First-principles data

crystal & symmetry & system & functional & remark & result & observed \\
\hline
PtCuAsS2 & Cmc21 & - & DFT (PBEsol) & - & formation enthalpy -0.44 eV atom⁻¹ & - \\
ZrRuAuZn & Pmmm & cell parameters taken from ZrRuRhZn & SG4 & - & calculated band gap 0.00 eV & - \\
TiRuPdPt & Pmmm & - & AM05 & - & electronic DOS in a window of about ±0.2 eV centered on the Fermi energy 0.835 states/eV per atom; mean Fermi velocity ⟨v_F⟩ 3.630 10⁵ m/s & - \\
NbPd & P4/mmm & - & PET-OMAD-S (machine-learned potential) & without LO-TO splitting & top zone-centre optical mode 195 cm^-1 & - \\
TiPtCuIn & F-43m & - & DFT-LDA & - & electronic DOS in a window of about ±0.2 eV centered on the Fermi energy 0.425 states/eV per atom; mean Fermi velocity ⟨v_F⟩ 2.922 10⁵ m/s & - \\
Co3Si & Pm-3m & +1.5% biaxial strain in the (111) plane & HSE06 hybrid DFT & - & total magnetic moment per atom 1.27 μB/atom & - \\
TaIrAu & Imm2 & - & r2SCAN+rVV10 & - & electronic DOS in a window of about ±0.2 eV centered on the Fermi energy 0.456 states/eV per atom; mean Fermi velocity ⟨v_F⟩ 4.996 10⁵ m/s & - \\
Mg₂ZnCo₂O₅ & Imm2 & - & HISS & - & maximum local spin moment 2.613 Bohr magnetons & - \\
PbCd₂Te₃ & Cc & - & r2SCAN meta-GGA & - & average electron effective mass 0.39 m0 & - \\
Mg₄Pt₃AuGa₂ & C2 & +3% equibiaxial strain in (001) & DFT (PBEsol) & - & electronic DOS in a window of about ±0.2 eV centered on the Fermi energy 0.305 states/eV per atom; elastic strain energy 16.11 meV/atom; mean in-plane stress (negative in compression) 4.723 GPa & - \\
HfAuGa & F-43m & - & DFT-LDA & - & hole effective mass m_h* harmonically averaged over directions 0.779 m0; G_VRH 59.08 GPa; Young's modulus E in the Hill approximation 156.6 GPa; elastic constant C11 201.8 GPa; elastic constant C12 122.7 GPa & - \\
YAlO₃ & R-3c & - & r2SCAN+D3(BJ)-ATM & - & formation enthalpy -3.67 eV atom⁻¹ & YAlO3 (perovskite, Pnma): formation enthalpy -1813.4 kJ/mol (298 K) \\
Ta₂WTiC₄ & Cmmm & - & MACE-MPA-0 (machine-learned potential) & - & volume 10.7 Å^3/atom & - \\
LaAu₄In₂ & I4/mmm & - & r2SCAN meta-GGA & - & electrical resistivity at 300 K 25.8 micro-ohm cm & - \\
HgO & P3221 & +1.6% uniaxial strain along [0001] & rVV10 & without LO-TO splitting & top zone-centre optical mode 531 cm^-1 & - \\
TiIrCoAl & F-43m & at 8 GPa & DFT (PBEsol) & - & mean Fermi velocity ⟨v_F⟩ 3.288 10⁵ m/s; maximum local spin moment 0.901 Bohr magnetons & - \\
La2NiZn & Amm2 & +3% biaxial strain in the (001) plane & HISS & without LO-TO splitting & top zone-centre optical mode 164 cm^-1 & - \\
ZrTiMoCu & F-43m & - & HSE06 hybrid DFT & - & calculated band gap 0.00 eV & - \\
Mg₂CdZnO₄ & I-42m & - & HSE06 hybrid DFT & - & volume 12.8 Å^3/atom & - \\
2H-NbSe₂ & P6₃/mmc & shear strain of +4.5% between the [1-100] and [0001] directions & SCAN+rVV10 & - & electronic DOS in a window of about ±0.2 eV centered on the Fermi energy 0.912 states/eV per atom; elastic strain energy 0.970 meV/atom; tangential stress 0.242 GPa & - \\
YZrZn2 & Fm-3m & - & HSE06 hybrid DFT & - & formation enthalpy -0.26 eV atom⁻¹ & - \\
BaAl₂TiO₆ & R-3 & - & DFT (PBEsol) & doubtful & hole effective mass m_h* harmonically averaged over directions 1.922 m0 & - \\
CuNiP & F-43m & - & WC & - & volume 12.4 Å^3/atom & - \\
TiIrGe & P-6m2 & +1.5% [0001] uniaxial strain & HSE06 hybrid DFT & without LO-TO splitting & top zone-centre optical mode 268 cm^-1 & - \\
Zn₃Te₂Se & Immm & - & vdW-DF2 & - & min. optical phonon freq. at Γ (imag. as negative) -78.53 cm^-1 & - \\
NaH & Fm-3m & - & PET-OMAD-S (machine-learned potential) & - & Hill-averaged Poisson ratio 0.179; speed of sound (longitudinal, polycrystalline) 5.680 km/s; transverse sound velocity v_t of the polycrystalline aggregate 3.552 km/s; Debye characteristic temperature from elastic data 485.8 K & - \\
Sr₂MgBN₃ & P4/mmm & - & DFT (PBEsol) & - & volume 15.5 Å^3/atom & - \\
Pt₅Pd & P4/mmm & - & MS1 & - & formation enthalpy -0.02 eV atom⁻¹ & - \\
SrCuTeF & P4/nmm & +2.4% [100] uniaxial strain, lateral dimensions fixed & r2SCAN meta-GGA & - & mean nearest-neighbour distance 2.584 Å; shortest bond length from Cu to its first coordination sphere 2.661 Å; maximum first-shell Cu–neighbour separation r_max 3.035 Å & - \\
AgSc₂AsSe₂ & I-4m2 & - & MS0 & - & hole effective mass m_h* harmonically averaged over directions 0.927 m0 & - \\
La₃CoAl₃Si₂ & P-62m & - & r2SCAN meta-GGA & - & electrical resistivity at 300 K 66.0 micro-ohm cm & - \\
BaCo₂SbAs & I4mm & - & HSE06 hybrid DFT & doubtful: the cells may be in different spin or electronic states, so their differences needn't come from the stated change; without LO-TO splitting & top zone-centre optical mode 297 cm^-1 & - \\